Computed values

formula, symmetry, system, functional, remark, result
vacuum-separated HfO₂ (101) slab containing 8 cation planes and constructed from the non-centrosymmetric orthorhombic structure (space group Pca2_1), -, "c as the polar axis, uptake of 4 H₂O per surface plus transfer of 1 H⁺ from the positive to the negative surface, cell area 36 Å²", PBEsol on r²SCAN+rVV10 geometries, not checked against measurements, "surface energy (mean of both faces, relative to the crystal and free H2O at 0 K) -0.6 J/m^2; relative energy (references: bulk monoclinic P21/c and free H₂O, 0 K) -101.3 meV per cation; polymorph energy of the bulk from which the slab was cut, measured from the monoclinic (P21/c) bulk 60.0 meV per cation; cumulative H₂O adsorption energy per cell on the initially bare film (negative if energetically favoured) -11.530 eV"
vacuum-separated ZrO₂ (010) slab containing 6 cation planes and constructed from the non-centrosymmetric orthorhombic structure (space group Pca2_1), -, "[001] polar axis, nitrogen replacing surface oxygen, 1 × (2 N for 3 O) per face per 27 Å²", HSE06 on r²SCAN+rVV10 geometries, not checked against measurements, "surface energy (mean of both faces, relative to the crystal and free NH3 and H2O at 0 K) 4.4 J/m^2; E_form referenced to monoclinic P21/c bulk and free molecular NH₃ and H₂O at 0 K 1296.9 meV per cation; polymorph energy of the bulk from which the slab was cut, measured from the monoclinic (P21/c) bulk 62.7 meV per cation; substitution energy relative to the bare film per 3 O replaced with 2 N, with NH₃ as reactant and H₂O as product (negative if favourable) 4.485 eV; absolute electrostatic potential energy difference between the vacuum regions on either side of the slab 0.00 eV; ΔIP vs. bare film (bulk VBM reference, mean of both surfaces) -1.78 eV"
a free-standing (001) film of 7 cation layers cut from tetragonal (P42/nmc) Hf0.5Zr0.5O2, -, "indexed on a 3.6 × 3.6 × 5.2 Å cell, Hf and Zr in alternate planes, bare", PBEsol in Quantum ESPRESSO on r²SCAN+rVV10 geometries, not checked against measurements, surface energy (mean of both faces) 1.4 J/m^2
CuAl, C2/m, "(111) surface, outer planes as cut: Al2/Cu2/Al2/Cu at depths of 0.0/0.4/0.7/1.5 Å, axes: 12.1 × 4.1 × 6.9 Å", optB88-vdW//rev-vdW-DF2, not checked against measurements, surface energy (at mid-range chemical potentials) 1.4 J/m^2